According to a learned potential, quasi-harmonic to first order, on a structure that the potential relaxed and DFT didn't, paolovite (Pd₂Sn) has a coefficient of linear thermal expansion parallel to c at room temperature (machine learning force field) of 11.8 ×10⁻⁶ K⁻¹.